Simulation summary

According to GW (G₀W₀@r²SCAN), TlAc₃O₆ (Cmc2₁, #36) has a computed bandgap energy of 3.4 eV.
According to r²SCAN+rVV10, La₂PtGe (P2₁/m, #11) has a computed bandgap energy of 0.0 eV.
At the r2SCAN level, NaCu₂Ga (R3̄m, #166) shows a computed bandgap energy of 0.0 eV.
At the HSE06 level, CaNb₃O₆ (Immm, #71) shows a computed bandgap energy of 0.5 eV.
At the HSE06 level, Ba₂O(SeO₄) (P2₁/c, #14) shows a computed bandgap energy of 3.3 eV.
According to HSE06, Cu₂CdSnTe₂Se₂ (Fmm2, #42) has a computed bandgap energy of 0.5 eV.
According to HSE06, Mg2CdS3 (Cmc21) has a computed bandgap energy of 3.7 eV.
According to r²SCANh, Sn₂Te₃ (R3̄m, #166) has a computed bandgap energy of 0.0 eV.